{"compound": "NbSb₅O₆", "space_group": "I4/mmm, no. 139", "method": "MACE-MPA-0 (machine-learned potential)", "remark": "doubtful: the cell and its end members may not have kept one structure", "energy of mixing from NbO and SbO in the Pm-3m structure [meV/atom]": 28.6}